First-principles data

RuAl (Pm-3m), in tension along [210], other stresses relaxed by DFT-PBEsol (remark: the same calculation in r2SCAN missed its lab check; in r2SCAN an instability sets in before the peak) → ideal tensile strength (first maximum of the true stress) 28.4 GPa